| Compound | Space group | System | Functional | Substitution energy [eV] |
|---|---|---|---|---|
| hexagonal Sc₂TeSe | P6₃/mmc, no. 194 | I substituting for Te (ITe), 1 in 8 | SevenNet-0 (machine-learned potential) | 0.97 |